Computed values

compound; space group; experiment; functional; modulus of elasticity in shear [GPa]; Young's modulus E [GPa]; Poisson ratio; density [g cm⁻³]; incompressibility K [GPa]; A^U
BaCa₂Ag₂Sn₂; R-3m; -; r2SCAN; 25.5; 62.9; 0.23; 5.30; 37.4; 0.42
Ba3Mn2V4O14F2; C2/m; -; r2SCAN+U; 30.4; 77.5; 0.28; 4.49; 54.9; 0.74
beta-molybdenum digermanide; I4/mmm; density 8.91 g/cm³ (β, MoSi2 type, calculated from X-ray cell); r2SCAN; 152; 354; 0.17; 8.88; 177; 0.08
IrCuSn2; P-3m1; -; r2SCAN; 41.6; 111; 0.34; 10.7; 115; 0.87
Ni₅RhSe₈; F-43m; -; r2SCAN; 35.1; 93.9; 0.34; 6.83; 97.3; 0.00
Bi3In5S12; C2/m; -; r2SCAN; 22.9; 58.8; 0.28; 5.60; 43.5; 0.68
WMnAl; I4mm; -; r2SCAN; 121; 296; 0.22; 10.9; 178; 0.30
Ti5NbZn4; P4/mmm; -; r2SCAN; 41.7; 112; 0.34; 6.20; 115; 6.1